Calculated properties

bare Mo(110) versus methylated amorphous SiO2 (a model of SiOCH), with 2.8 Si-CH3 and 1.4 OH per nm², initial uptake of tricarbonyl(trimethylenemethane)ruthenium after the inhibitor bis(dimethylamino)dimethylsilane (100 Pa; a layer with a one-molecule gap in each cell wherever it stays, which leaves SiOCH with none), 10 Pa precursor partial pressure
functional: transition-state theory on optB88-vdW//r2SCAN+rVV10 (no better than guessing on published processes)
remark: r2SCAN+rVV10 missed its lab check on sticking probabilities; first steps on ideal surfaces, not a film's selectivity; one patch of a glass that a learned potential made; the slab may have a lower form; this approach missed its lab check on selectivity; uptake on Mo(110) may be too high; uptake on SiOCH may be too low
log10 of the Mo(110)/SiOCH uptake rate ratio at 150 °C: 8.2